DFT results

formula, system, method, remark, result
layer of adsorbed NH2 on silicon-terminated TiSi2 (111) with the C54 structure (Strukturbericht), supercell area of 1.36 nm², optB88-vdW//rev-vdW-DF2, not checked against measurements; the surface itself rearranges, "average formation energy per adsorbate at a coverage of 2.9 nm⁻², relative to gas-phase NH3 and H2 -0.79 eV; average formation energy per adsorbate at a coverage of 5.9 nm⁻², relative to gas-phase NH3 and H2 -0.77 eV; average formation energy per adsorbate at a coverage of 10.3 nm⁻², relative to gas-phase NH3 and H2 -0.58 eV"
an adlayer of CHC on W(110), 1.14 nm² cell, RPBE//rev-vdW-DF2, "a forced packing, past saturation", "average formation energy per adsorbate at a coverage of 7.9 nm⁻², relative to gas-phase CH4 and H2 2.46 eV"
an adlayer of atomic P on Rh(211), 1.07 nm² cell, optB88-vdW//rev-vdW-DF2, "the surface itself rearranges; at best metastable in rev-vdW-DF2; may be far too high, as forms that rebuild the surface were set aside", "average formation energy per adsorbate at a coverage of 20.6 nm⁻², relative to gas-phase PH3 and H2 -0.78 eV"
Ru(0001) bearing a Cp adlayer, supercell area of 1.02 nm², optB88-vdW//rev-vdW-DF2, not checked against measurements, "average formation energy per adsorbate at a coverage of 1.0 nm⁻², relative to gas-phase CH4 and H2 3.68 eV; average formation energy per adsorbate at a coverage of 2.0 nm⁻², relative to gas-phase CH4 and H2 3.77 eV; average formation energy per adsorbate at a coverage of 2.9 nm⁻², relative to gas-phase CH4 and H2 3.95 eV; average formation energy per adsorbate at a coverage of 3.9 nm⁻², relative to gas-phase CH4 and H2 4.21 eV"
an adlayer of SiCl on Mo/Si-terminated tetragonal MoSi2(110), 1.25 nm² cell, rev-vdW-DF2, not checked against measurements; at best metastable in rev-vdW-DF2, "ΔEf per adsorbate at θ = 8.8 nm⁻² (ref. SiH4(g), HCl(g), H2(g)) -1.34 eV"
(CH3)3CN/Mo(110), supercell area of 1.12 nm², RPBE//rev-vdW-DF2, not checked against measurements, "ΔEf per adsorbate at θ = 0.9 nm⁻² (ref. CH4(g), NH3(g), H2(g)) 2.51 eV; ΔEf per adsorbate at θ = 1.8 nm⁻² (ref. CH4(g), NH3(g), H2(g)) 2.55 eV; ΔEf per adsorbate at θ = 2.7 nm⁻² (ref. CH4(g), NH3(g), H2(g)) 2.73 eV; ΔEf per adsorbate at θ = 3.6 nm⁻² (ref. CH4(g), NH3(g), H2(g)) 3.05 eV"
adlayer of Cp on Ni/Si-terminated NiSi(010) (axes b < a < c), supercell area of 1.73 nm², RPBE//rev-vdW-DF2, not checked against measurements, "average formation energy per adsorbate at a coverage of 0.6 nm⁻², relative to gas-phase CH4 and H2 5.56 eV; average formation energy per adsorbate at a coverage of 1.2 nm⁻², relative to gas-phase CH4 and H2 5.88 eV; average formation energy per adsorbate at a coverage of 1.7 nm⁻², relative to gas-phase CH4 and H2 5.97 eV; average formation energy per adsorbate at a coverage of 2.3 nm⁻², relative to gas-phase CH4 and H2 6.14 eV; average formation energy per adsorbate at a coverage of 2.9 nm⁻², relative to gas-phase CH4 and H2 6.48 eV; average formation energy per adsorbate at a coverage of 3.5 nm⁻², relative to gas-phase CH4 and H2 6.84 eV"
SiH/Ni(111), supercell area of 0.85 nm², r2SCAN+rVV10//rev-vdW-DF2, not checked against measurements; lies above a mixture of thinner and denser layers in rev-vdW-DF2, "average formation energy per adsorbate at a coverage of 10.6 nm⁻², relative to gas-phase SiH4 and H2 -1.20 eV"
adlayer of hfac on Cu(111), "1.41 nm² cell, hfac: hexafluoroacetylacetonate", rev-vdW-DF2, not checked against measurements, "integral formation energy per adsorbate at 0.7 nm⁻² coverage, vs. H2O(g), CH4(g), HF(g) and H2(g) 9.38 eV; integral formation energy per adsorbate at 2.1 nm⁻² coverage, vs. H2O(g), CH4(g), HF(g) and H2(g) 9.19 eV; integral formation energy per adsorbate at 2.8 nm⁻² coverage, vs. H2O(g), CH4(g), HF(g) and H2(g) 9.27 eV; integral formation energy per adsorbate at 3.5 nm⁻² coverage, vs. H2O(g), CH4(g), HF(g) and H2(g) 9.67 eV"
C adlayer on the Si-terminated t-WSi2(112) surface, supercell area of 1.24 nm², RPBE//rev-vdW-DF2, not checked against measurements; the surface itself rearranges, "average formation energy per adsorbate at a coverage of 2.4 nm⁻², relative to gas-phase CH4 and H2 2.46 eV; average formation energy per adsorbate at a coverage of 8.0 nm⁻², relative to gas-phase CH4 and H2 2.51 eV; average formation energy per adsorbate at a coverage of 8.8 nm⁻², relative to gas-phase CH4 and H2 2.56 eV; average formation energy per adsorbate at a coverage of 9.6 nm⁻², relative to gas-phase CH4 and H2 2.78 eV"
F adlayer on the Al-terminated Al3Ta(110) surface, supercell area of 1.4 nm², r2SCAN+rVV10//rev-vdW-DF2, "not checked against measurements; the surface itself rearranges; may be far too high, as forms that rebuild the surface were set aside", "E_form per adsorbate (mean, 15.1 nm⁻², F2(g) reference) -4.56 eV; E_form per adsorbate (mean, 18.6 nm⁻², F2(g) reference) -4.48 eV; E_form per adsorbate (mean, 20.1 nm⁻², F2(g) reference) -4.45 eV"
CHC adsorbed on Al/Sc-terminated Al3Sc(111), supercell area of 1.16 nm², rev-vdW-DF2, "not checked against measurements; the surface itself rearranges; at best metastable in rev-vdW-DF2; lies above a mixture of thinner and denser layers in rev-vdW-DF2; may be far too high, as forms that rebuild the surface were set aside", "average formation energy per adsorbate at a coverage of 7.7 nm⁻², relative to gas-phase CH4 and H2 3.39 eV"
an adlayer of atomic N on Si-terminated TaSi2(10-12), 1.53 nm² cell, r2SCAN+rVV10//rev-vdW-DF2, not checked against measurements, "E_form per adsorbate (mean, 0.7 nm⁻², N2(g) reference) -1.43 eV; E_form per adsorbate (mean, 2.0 nm⁻², N2(g) reference) -1.38 eV"
an adlayer of SiH on Ir(211), 1.09 nm² cell, optB88-vdW//rev-vdW-DF2, -, "average formation energy per adsorbate at a coverage of 0.9 nm⁻², relative to gas-phase SiH4 and H2 -2.65 eV; average formation energy per adsorbate at a coverage of 3.7 nm⁻², relative to gas-phase SiH4 and H2 -2.46 eV; average formation energy per adsorbate at a coverage of 5.5 nm⁻², relative to gas-phase SiH4 and H2 -2.23 eV; average formation energy per adsorbate at a coverage of 7.3 nm⁻², relative to gas-phase SiH4 and H2 -2.06 eV; average formation energy per adsorbate at a coverage of 9.1 nm⁻², relative to gas-phase SiH4 and H2 -1.89 eV; average formation energy per adsorbate at a coverage of 11.0 nm⁻², relative to gas-phase SiH4 and H2 -1.70 eV"
an adlayer of SiCl on Si-terminated ZrSi2(021) (axes c < a < b), 0.92 nm² cell, optB88-vdW//rev-vdW-DF2, not checked against measurements, "ΔEf per adsorbate at θ = 8.7 nm⁻² (ref. SiH4(g), HCl(g), H2(g)) -1.10 eV; ΔEf per adsorbate at θ = 9.8 nm⁻² (ref. SiH4(g), HCl(g), H2(g)) -1.03 eV"
adsorbate layer of CH3O on Mo3Si(110) with Si termination, supercell area of 1.35 nm², rev-vdW-DF2, "not checked against measurements; the surface itself rearranges; at best metastable in rev-vdW-DF2; may be far too high, as forms that rebuild the surface were set aside", "ΔEf per adsorbate at θ = 13.3 nm⁻² (ref. CH4(g), H2O(g), H2(g)) 1.05 eV; ΔEf per adsorbate at θ = 14.0 nm⁻² (ref. CH4(g), H2O(g), H2(g)) 1.28 eV"